We ran WC on KAuGa2Te4 (I-4) (remark: doubtful: it includes the strain energy of another functional's geometry) and found that its energy of formation is -0.3 eV per atom.
When Ni4Al (I4/m) is calculated with HISS, the computed band gap is 0.0 eV.